First-principles data

1. Y6ZnTe3S2 (C2/m): GGA-PBEsol mean density of states in a window of roughly ±0.4 eV centred on E_F 0.452 states/eV per atom
2. F2H3K5 (C2/m): GGA-PBEsol softest optical mode frequency at q = 0 (negative if unstable) 82.17 cm^-1
3. Mo2Se8VW (Pmm2), neutral missing selenium atom (next to 1 Mo and 2 V), relative to the pure elements, supercell of 24 atoms: rVV10 defect formation energy 2.32 eV
4. CoAgCu4 (P4mm), (110) surface, 3.7 Å film: r²SCAN+rVV10 mean density of states in a window of roughly ±0.2 eV centred on E_F 0.417 states/eV per atom, maximum atom-resolved spin moment 2.070 μ_B
5. MnFeCoNi (P3m1): BEEF-vdW (remark: doubtful: it includes the strain energy of another functional's geometry) formation energy from the elements 0.11 eV per atom
6. Hf6Fe5Co (Immm), (001) surface, 13.2 Å film: GGA-PBEsol mean nearest-neighbour distance 2.618 Å, vertical distance between the film's topmost and bottommost nuclei 11.04 Å, shortest nearest-neighbor distance 2.510 Å
7. Cu4LaP3 (P4/mmm), neutral oxygen interstitial, 32-atom supercell: HISS mean density of states in a window of roughly ±0.4 eV centred on E_F 0.257 states/eV per atom
8. YRuCo2Ga4 (R-3m): GGA-PBEsol average volume per atom 15.1 Å³ per atom
9. Ru4Sn4Sr3 (I-43m): PET-OMat-S (machine-learned potential) G_H 28.81 GPa, Young's modulus (Voigt–Reuss–Hill average) 76.86 GPa, elastic tensor component C11 111.0 GPa, elastic tensor component C12 60.22 GPa, elastic tensor component C44 31.35 GPa, polycrystalline Poisson's ratio ν (Hill average) 0.334
10. Co2Mo3Rh2Ta (Fmm2): GGA-PBEsol longitudinal wave velocity of the polycrystalline aggregate 5.950 km s⁻¹, transverse sound velocity v_t of the polycrystalline aggregate 3.035 km s⁻¹, Debye temperature Θ_D from the average sound velocity 423.1 K
11. ScZr4Se8 (R-3m), neutral Zr vacancy (site 2 of 2), 26-atom cell: r²SCAN mean density of states in a window of roughly ±0.4 eV centred on E_F 0.357 states/eV per atom
12. Ca8ZnCd3Si4 (Pm-3m): optB88-vdW (remark: doubtful: it includes the strain energy of another functional's geometry) mixing enthalpy with respect to Fm-3m Ca2ZnSi and Fm-3m Ca2CdSi 0.099 meV atom⁻¹
13. Ba4O12Sn3Sr (Im-3m): GGA-PBEsol mean density of states in a window of roughly ±0.4 eV centred on E_F 0.766 states/eV per atom
14. BaSrMnO4 (I4mm), Y substituting for Sr, 1 in 4: r²SCAN substitution energy E_sub -1.90 eV
15. Hf5ZrN5 (C2/m): r²SCAN+SOC mean density of states in a window of roughly ±0.4 eV centred on E_F 0.336 states/eV per atom
16. Mo2SSe3 (Pmm2): GW (G0W0 from r²SCAN) computed width of the largest electronic gap close to E_F 1.213 eV, computed energy of the lowest unoccupied state relative to the highest occupied state 1.213 eV